DFT results

r²SCAN gives the Al-Cl pair (Al on Cu's site and Cl on Cu's site) in cubic copper (space group Fm3̄m, #225) (108-site supercell, 2.94 Å apart, on lattice sites 2.53 Å apart, sharing no host neighbours) a shortest Cl-Cu distance of 2.36 Å and a displacement of Cl off the lattice site of 0.32 Å.